Calculated properties

When Cs2ScH2P2O6Cl in P-3m1, No. 164 is calculated with G₀W₀@r2SCAN (with r2SCAN's spin-orbit coupling added), the calculated G0W0+SOC direct band gap is 8.34 eV and the calculated G0W0+SOC direct–fundamental gap difference is 0.00 eV.